Simulation summary

hexagonal tungsten disilicide, +1.6% uniaxial strain along [11-20], other dimensions held / hybrid DFT (HSE06) / calculated electronic band gap: 0.35 eV [experiment: WSi2 (hexagonal, P6222): band gap 0.4 eV (film, resistivity vs temperature)]
tetragonal Ca$_2$OTe in P4/nmm / revPBE0 / calculated electronic band gap: 3.53 eV